diamond cubic Si, (Al_Si–O_i) defect complex, charge +1, C2v symmetry by HSE06 at r2SCAN's lattice → O-Al bond distance at the defect in the 64-site cell with one k-point 1.795 Å
a-Al2O3 (7.2 F/nm²), surface O atom (bonded to Al, and to W of the adsorbate; level with the adsorbate-free surface's top heavy atom) beside intact adsorbed WF6, coverage 0.90 per nm² by r2SCAN+rVV10 (remark: one small patch, and a learned potential made the glass; the surface is metastable, as it has a lower form; a bond of the surface opens) → O–Al bond length 1.80 Å, r(O_surf–W_ads) 1.79 Å